When S on Si's site next to interstitial Ni in diamond cubic Si (Fd-3m) (charge 0, atom: Ni with 1 S at 2.17 Å and 5 Si at 2.29 to 2.60 Å, part of the defect) is calculated with r2SCAN ΔSCF (remark: such values missed their lab check, which had only other elements; one k-point can split like atoms by about 0.3 eV), the Ni 2p binding energy minus that of interstitial nickel in charge state 0 is 0.30 eV, the Ni 2p initial-state CLS vs. Ni_i (q = 0) is 0.54 eV and the core-hole screening contribution to the Ni 2p binding-energy shift with respect to the nickel interstitial with charge 0 is -0.24 eV.